Calculated properties

PBE predicts that La3Ir5Si (space group P-3m1) has a density of 13.64 g/cm³, a cohesive energy of 6.77 eV/atom and a states at Fermi level of 0.73 per eV per atom.